{"compound": "InY3N4", "space_group": "Pm-3m", "method": "PBE", "formation energy [eV per atom]": -1.2}
{"compound": "AgMnZrO4", "space_group": "Imma", "method": "PBE+U", "formation energy [eV per atom]": -2.4}
{"compound": "Mo3VP4", "space_group": "Pmm2", "method": "PBEsol", "remark": "doubtful: it includes the strain energy of another functional's geometry", "formation energy [eV per atom]": -0.8}
{"compound": "Al4NiAg3", "space_group": "R3", "method": "PBEsol", "formation energy [eV per atom]": -0.2}